First-principles data

Formula & Space group & Theory & Work function Φ [eV] \\
\hline
Y₃Ag₃Ga₈ (001) & Immm & r2SCAN & 3.8 \\
Ti₆ON₂ (110) & P4₂/mnm & r2SCAN & 3.6 \\